{"compound": "AuLiTe", "space_group": "Fddd", "method": "DFT-PBE", "volume [Å³/atom]": 27.0}
{"compound": "Fe₂Ca₅As₆", "space_group": "Pbam", "method": "DFT-PBE", "volume [Å³/atom]": 23.7}